Calculated properties

orthorhombic TiNb3C4 (Cmmm); DFT (r2SCAN); ratio of the second-greatest to the greatest of the three principal plasma energies: 0.99; share of sunlight that a flat surface absorbs: 43 %; transmittance of daylight through a film 200 nm thick: 0.00 %; plasmonic quality −ε1/ε2 at 555 nm: 0.00; reflectance at 555 nm: 36 %; contrast of the reflectance between polarisations at 555 nm: 0 points
monoclinic ZrTiC (C2/m); DFT (r2SCAN); ratio of the second-greatest to the greatest of the three principal plasma energies: 0.95; share of sunlight that a flat surface absorbs: 49 %; transmittance of daylight through a film 10 nm thick: 36 %; plasmonic quality −ε1/ε2 at 633 nm: 0.00; reflectance at 633 nm: 46 %; contrast of the reflectance between polarisations at 633 nm: 7 points
tetragonal Y4Pd3Ga16 (P4/mmm); DFT (r2SCAN); ratio of the second-greatest to the greatest of the three principal plasma energies: 1; share of sunlight that a flat surface absorbs: 36 %; transmittance of daylight through a film 10 nm thick: 15 %; plasmonic quality −ε1/ε2 at 633 nm: 0.15; reflectance at 633 nm: 64 %; contrast of the reflectance between polarisations at 633 nm: 3 points
tetragonal LaOsGe3 (I4mm); DFT (r2SCAN); ratio of the second-greatest to the greatest of the three principal plasma energies: 0.71; share of sunlight that a flat surface absorbs: 47 %; transmittance of daylight through a film 10 nm thick: 20 %; plasmonic quality −ε1/ε2 at 633 nm: 0.00; reflectance at 633 nm: 56 %; contrast of the reflectance between polarisations at 633 nm: 14 points
trigonal Bi4GeSe4 (P-3m1); r2SCAN+D4 (remark: only rough, in a semimetal); ratio of the second-greatest to the greatest of the three principal plasma energies: 1
monoclinic Ca2La3N4 (C2/m); DFT (r2SCAN) (remark: only rough, in a semimetal); ratio of the second-greatest to the greatest of the three principal plasma energies: 0.50
hexagonal Mg4Pt2GaGe (P-6m2); DFT (r2SCAN); ratio of the second-greatest to the greatest of the three principal plasma energies: 1; share of sunlight that a flat surface absorbs: 45 %; transmittance of daylight through a film 10 nm thick: 28 %; plasmonic quality −ε1/ε2 at 633 nm: 0.00; reflectance at 633 nm: 56 %; contrast of the reflectance between polarisations at 633 nm: 10 points
cubic Mg3TiNi2 (Fd-3m); DFT (r2SCAN); ratio of the second-greatest to the greatest of the three principal plasma energies: 1; share of sunlight that a flat surface absorbs: 40 %; transmittance of daylight through a film 200 nm thick: 0.00 %; plasmonic quality −ε1/ε2 at 555 nm: 0.02; reflectance at 555 nm: 61 %; contrast of the reflectance between polarisations at 555 nm: 0 points
HfTa3C4 (Cmmm); DFT (r2SCAN); ratio of the second-greatest to the greatest of the three principal plasma energies: 0.99; share of sunlight that a flat surface absorbs: 36 %; transmittance of daylight through a film 10 nm thick: 54 %; plasmonic quality −ε1/ε2 at 633 nm: 0.87; reflectance at 633 nm: 61 %; contrast of the reflectance between polarisations at 633 nm: 3 points
orthorhombic Zr3AlN (Cmcm); DFT (r2SCAN); ratio of the second-greatest to the greatest of the three principal plasma energies: 0.58; share of sunlight that a flat surface absorbs: 48 %; transmittance of daylight through a film 10 nm thick: 26 %; plasmonic quality −ε1/ε2 at 633 nm: 0.00; reflectance at 633 nm: 50 %; contrast of the reflectance between polarisations at 633 nm: 5 points
tetragonal La4Sb2Te (I-42d); r2SCAN+rVV10; ratio of the second-greatest to the greatest of the three principal plasma energies: 0.94; share of sunlight that a flat surface absorbs: 53 %; transmittance of daylight through a film 10 nm thick: 58 %; plasmonic quality −ε1/ε2 at 633 nm: 0.00; reflectance at 633 nm: 27 %; contrast of the reflectance between polarisations at 633 nm: 3 points
orthorhombic W3B (Cmcm); DFT (r2SCAN); ratio of the second-greatest to the greatest of the three principal plasma energies: 0.76; share of sunlight that a flat surface absorbs: 40 %; transmittance of daylight through a film 10 nm thick: 16 %; plasmonic quality −ε1/ε2 at 633 nm: 0.00; reflectance at 633 nm: 57 %; contrast of the reflectance between polarisations at 633 nm: 6 points